First-principles data

formula	case	theory	remark	⁶⁹Ga isotropic HFC constant [MHz]	principal hyperfine parameter Aii(⁶⁹Ga), smallest by absolute value [MHz]	⁶⁹Ga hyperfine coupling Ayy (intermediate-magnitude principal value) [MHz]	largest-magnitude principal component of the gallium-69 hyperfine interaction [MHz]
amorphous In-Ga-O with In:Ga = 1:5	Ga atom (neighbours O at 1.89, 1.92, 2.02 and 2.04 Å; nearest metal Ga at 3.08 Å; 1.86 Å from the defect) with the most spin in its sphere at an O vacancy (charge +1; the missing O was bonded to 1 In and 2 Ga; nearest metals Ga at 1.9 Å, In at 2.2 Å, Ga at 2.4 Å, Ga at 3.4 Å and Ga at 3.7 Å)	LAK on r²SCAN geometries	not checked against measurements; a learned potential made the glass; the isotropic part lacks core polarization; this form is never the stable one in HSE06	2012	1951	1954	2132
a-InGaZnO₄ cooled at a rate of 3 × 10¹² K/s	Ga atom (neighbours O at 1.83, 1.85 and 1.90 Å; nearest metal Ga at 3.12 Å; 1.83 Å from the defect) with the most spin in its sphere at an O vacancy (charge +1; the missing O was bonded to 1 Ga and 3 Zn; nearest metals Ga at 1.8 Å, Zn at 2.1 Å, Zn at 2.9 Å, Zn at 3.1 Å and Ga at 3.3 Å)	DFT-r2SCAN	not checked against measurements; a learned potential made the glass; it may ionize in a larger cell; this method's Ga and In couplings were 30 to 70% too small in two measured radicals; the isotropic part lacks core polarization; this form is never the stable one in HSE06	2218	2145	2147	2362
amorphous Ga-Zn-O with Ga:Zn = 2:1	Ga atom (neighbours O at 1.85, 1.85 and 1.95 Å; nearest metal Ga at 3.12 Å; 1.79 Å from the defect) with the most spin in its sphere at an O vacancy (charge +1; the missing O was bonded to 2 Ga and 1 Zn; nearest metals Ga at 1.8 Å, Zn at 2.4 Å, Ga at 3.0 Å, Ga at 3.1 Å and Ga at 3.2 Å)	LAK on r²SCAN geometries	not checked against measurements; a learned potential made the glass; the isotropic part lacks core polarization; this form is never the stable one in HSE06	3433	3349	3349	3601
amorphous Ga₂O₃	Ga atom (neighbours O at 1.82, 1.86 and 1.90 Å; nearest metal Ga at 2.94 Å; 4.78 Å from the defect) with the most spin in its sphere at an O vacancy holding one H (charge 0; as H on metal; the missing O was bonded to 3 Ga; nearest metals Ga at 1.8 Å, Ga at 1.8 Å, Ga at 1.9 Å, Ga at 3.1 Å and Ga at 3.7 Å)	DFT-r2SCAN	not checked against measurements; a learned potential made the glass; this method's Ga and In couplings were 30 to 70% too small in two measured radicals; the isotropic part lacks core polarization; this form is never the stable one in HSE06	2481	2402	2406	2633